First-principles data

formula, symmetry, case, functional, lowest ω_opt(Γ) (< 0 if imaginary) [cm⁻¹]
Sc₂GaN₃, Immm, with the lattice vectors of Sc₂InN₃, DFT-PBE, -88.87